DFT results

C₃Si₂Ta in I4̄m2, No. 119, neutral silicon monovacancy (V(Si)), supercell size: 30 atoms, reference: pure elements
functional: PET-OMat-S (machine-learned potential)
energy of formation: 3.76 eV

ordered In₀.₅Ga₀.₅S₀.₁₂₅Se₀.₈₇₅ in P1, No. 1, neutral gallium monovacancy (V(Ga)) (site 1 of 4), supercell size: 32 atoms, reference: pure elements
functional: DFT-LDA
remark: doubtful: it includes the strain energy of another functional's geometry
energy of formation: 2.36 eV

In₃Mg₂S₈Ti in R3̄m, No. 166, neutral titanium antisite on the magnesium site (Ti(Mg)), supercell size: 28 atoms, reference: pure elements
functional: r²SCAN+rVV10
energy of formation: 0.93 eV

In₂S₄Sc in Imma, No. 74, neutral indium monovacancy (V(In)) (4-fold site), supercell size: 28 atoms, reference: pure elements
functional: r²SCAN+SOC
energy of formation: -0.75 eV

Ir₆TaW in P4/mmm, No. 123, neutral iridium antisite on the tantalum site (Ir(Ta)), supercell size: 32 atoms, reference: pure elements
functional: PET-MAD-S 1.6 (machine-learned potential)
energy of formation: 3.43 eV

Sn3Ge3Si in Cm, neutral Si vacancy (next to 1 Ge, 1 Si and 2 Sn), 42-atom cell, from the pure elements
functional: optB88-vdW
remark: doubtful: it includes the strain energy of another functional's geometry
energy of formation: 0.96 eV

Cu₂Ga₂NiPdZr₂ in P4̄m2, No. 115, neutral nickel antisite on the gallium site (Ni(Ga)), supercell size: 32 atoms, reference: pure elements
functional: GGA-PBEsol
energy of formation: 1.14 eV

K₃O₉Ta₂Ti in P3̄m1, No. 164, neutral titanium antisite on the tantalum site (Ti(Ta)), supercell size: 30 atoms, reference: pure elements
functional: SOGGA11
remark: doubtful: it includes the strain energy of another functional's geometry
energy of formation: 2.61 eV

C₇GeSi₈ in F4̄3m, No. 216, neutral carbon antisite on the silicon site (C(Si)) (4-fold site), supercell size: 64 atoms, reference: pure elements
functional: HSE
remark: doubtful: it includes the strain energy of another functional's geometry
energy of formation: 5.46 eV

AtCa₂Sb in R3̄m, No. 166, neutral astatine monovacancy (V(At)), supercell size: 28 atoms, reference: pure elements
functional: WC
remark: doubtful: it includes the strain energy of another functional's geometry
energy of formation: 3.37 eV

La2Au3Zn4Ga in P-4m2, neutral Au vacancy (4-fold site), 30-atom cell, from the pure elements
functional: HSE
remark: doubtful: it includes the strain energy of another functional's geometry
energy of formation: 1.10 eV

Bi₂ClEuO₄ in P4/mmm, No. 123, neutral bismuth antisite on the europium site (Bi(Eu)), supercell size: 32 atoms, reference: pure elements
functional: GGA-PBEsol
energy of formation: 4.83 eV